trigonal BiSnIn₂Au (P3m1), ε_biax = +3% in the (0001) plane / HSE06 hybrid DFT / DOS within ~0.2 eV of E_F: 0.362 states/eV per atom
hexagonal SnCoTi (P6̄2m), lattice parameters set to ZrCoSn values / GGA-PBEsol / DOS within ~0.2 eV of E_F: 0.514 states/eV per atom
tetragonal Al₂Cu₂Pd₂TiZr (P4̄m2), +0.75% uniaxial deformation along [001] / TPSS / DOS within ~0.2 eV of E_F: 0.462 states/eV per atom
MnFe2Co4Pt2 (P3m1), -1% biaxial strain in the (0001) plane / r2SCAN meta-GGA / DOS within ~0.2 eV of E_F: 0.730 states/eV per atom / spin polarisation in the vicinity of the Fermi level: -56.52 % / maximum site-projected spin moment: 3.250 μB
rhombohedral HfTi₂CrN₄ (R3m) / OFR2 / DOS within ~0.2 eV of E_F: 0.317 states/eV per atom / spin polarisation in the vicinity of the Fermi level: -22.17 % / maximum site-projected spin moment: 2.285 μB
orthorhombic Al₅NiWTa (Pmm2) / r2SCAN meta-GGA / DOS within ~0.2 eV of E_F: 0.448 states/eV per atom / isotropic shear modulus μ (Hill approximation): 98.32 GPa / Hill Young's modulus E_H: 244.8 GPa / Poisson's ratio ν_H in the Hill approximation: 0.245 / longitudinal wave speed c_L in a polycrystal: 6.069 km s⁻¹ / v_t (polycrystal): 3.529 km s⁻¹
tetragonal NiLaAs₂ (P4/nmm), ε_biax = +2% in the (001) plane / SCAN+rVV10 / DOS within ~0.2 eV of E_F: 0.638 states/eV per atom
AgCuCoSn (Pmmm) / PBEsol+SOC / DOS within ~0.2 eV of E_F: 0.644 states/eV per atom / average Fermi velocity: 3.636 10⁵ m/s